Hg5 In2 Te8 (space group I4̄m2, No. 119) was studied in r²SCAN+rVV10, where its shear modulus μ equals 13 GPa and its Young modulus equals 35 GPa. Within r2SCAN meta-GGA, Zr3TaN4 (space group P4/mmm) is found to have a density ρ of 9.09 g cm⁻³, a signed distance to the hull of all other phases (positive above) of 119 meV per atom, an energy of cohesion of 7.21 eV/atom and a density of states at the Fermi energy of 0.34 per eV per atom.